{"formula": "O_i at the asymmetric 77° GB (9 -5 -4 -3)/(-3 8 -5 -7), hcp Ru", "case": "MLIP stability rank 110/116 (rank 1 most stable), solute coverage 1.09 atoms/nm²", "xc": "RPBE", "remark": "not checked against measurements", "energy of segregation from the most favorable bulk Ru site (negative for exothermic segregation) [eV]": -0.06}